r2SCAN+D3(BJ) run on At3La (space group Cmcm, orthorhombic) finished: hole mass (harmonic mean over directions) = 0.459 m_e
HSE06 run on MgZnCd2Te4 (space group Pm) finished: hole mass (harmonic mean over directions) = 0.327 m_e, highest zone-centre vibration of the computed cell = 257.4 cm⁻¹, energy of mixing from MgCdTe2 and ZnCdTe2 in the Pmc21 structure = 4.088 meV/atom
HSE06 run on Pb5Se6Zn (space group C2/m, monoclinic) (remark: doubtful) finished: hole mass (harmonic mean over directions) = 0.325 m_e
HLE17 run on LuNbS4 (space group C2/c, monoclinic) finished: hole mass (harmonic mean over directions) = 0.546 m_e